InSb₃SeTe₅ in Pm / PBE+D3(BJ) / cell volume per atom: 30.0 A^3/atom